Simulation summary

SrNi4Ge4 (I4/m) was studied in r²SCAN, where its ε′(633 nm) equals 2.3 and its ε_2 at 633 nm equals 30.